Simulation summary

formula	space group	method	remark	B/G	longitudinal sound velocity [km s⁻¹]	transverse sound velocity [km s⁻¹]	average sound velocity [km s⁻¹]	Debye temp. [K]	minimum lattice thermal conductivity [W/m·K]
Mg4Rh	I4/m	DFT-r2SCAN	metallic, and in good metals electrons carry most of the heat	1.52	5.38	3.18	3.53	394	0.92